DFT results

hexagonal Ni1 Si1 Ti1 in P-62m, compare: structure | PBEsol against the same structure | PBEsol energy relative to the lower-energy structure in its trial report: 40 meV atom⁻¹
orthorhombic Bi1 Cl2 S2 Sb1 in Pmc2_1 | r²SCAN+D4 | ΔE_f: -0.72 eV/atom
orthorhombic lanthanum sulfide iodide in Cmcm | GGA-PBE | magnetic moment: 0.00 μB/atom
tetragonal Ta1 Tc4 Ti4 in I4mm | r²SCAN+rVV10 | ΔE_f: -0.49 eV/atom
monoclinic Ag5 F12 H2 in P2_1/c | r²SCAN | calculated band gap: 0.79 eV
monoclinic F6 Hg1 Mg1 Sn2 in C2/c | r²SCAN | crystal density: 4.86 g/cm^3 | signed distance to the hull of all other phases (positive above): 53 meV atom⁻¹ | E_coh: 3.94 eV/atom
tetragonal Pd2 S4 Si1 in P4/nmm | r²SCAN+rVV10 | crystal density: 3.94 g/cm^3 | signed distance to the hull of all other phases (positive above): 107 meV atom⁻¹ | E_coh: 4.20 eV/atom
rhombohedral Cd2 Mn1 O6 U1 in R3 | r²SCAN+U | crystal density: 7.51 g/cm^3 | signed distance to the hull of all other phases (positive above): 15 meV atom⁻¹
rock-salt manganese(II) oxide in Fm-3m | r²SCAN+U+rVV10 | magnetic moment: 0.00 μB/atom
CoFeF6 in Imma | r²SCAN+U | crystal density: 2.82 g/cm^3 | signed distance to the hull of all other phases (positive above): 33 meV atom⁻¹
CsCl-type YIn, (110) facet | r²SCAN | workfunction: 3.67 eV
monoclinic Ni3 Sn4 in C2/m | r²SCAN | crystal density: 8.71 g/cm^3 | signed distance to the hull of all other phases (positive above): 7 meV atom⁻¹ | E_coh: 4.03 eV/atom | DOS at the Fermi level: 0.39 per eV per atom [observed: density 8.64 g/cm³]
monoclinic As7 Cs3 in P2_1/m, spin polarisation off | r²SCAN+rVV10 | crystal density: 4.07 g/cm^3 | E_coh: 2.84 eV/atom
Cs2KFeF6 double perovskite | r²SCAN | largest atomic magnetic moment: 4.03 μB | μ_0M_s: 0.32 T | ferromagnetic stabilization energy relative to the lowest competing magnetic order: 0.0 meV per magnetic atom
orthorhombic Cr1 N3 Nd2 in Immm | r²SCAN | ΔE_f: -1.29 eV/atom
triclinic Cl8 N2 O4 S5 in P1 | r²SCAN+D4 | calculated band gap: 2.48 eV